hydroxylated bixbyite In2O3(111) surface with 3.4 bridging OH groups per nm², surface In atom (bonded to 5 O, and to F of the adsorbate; 1.7 Å below the adsorbate-free surface's top heavy atom) beside reacted HF (split into F (on In) and H (on O)), coverage 0.56 per nm² by r2SCAN+rVV10 (remark: other products may be lower) → shortest In-O bond distance 2.08 Å, largest bond length d(In–O) 2.34 Å, interatomic distance of the In-F bond (substrate to adsorbate) 2.06 Å